Cs3InPu2Br9 [#12] / r²SCAN+rVV10 / calculated insulating-spin bandgap 3.25 eV
NaCu3V4O12 [#204] / r²SCAN / calculated insulating-spin bandgap 0.57 eV